PET-MAD (a learned potential) predicts that O hopping along Si⁰-Si²⁺-O at a Si(001)/SiO2 interface, model B (entry 20: Si-Si 2.36 Å, Si-O-Si 142°) has a formation energy with respect to the atom in crystalline silicon of -1.21 eV.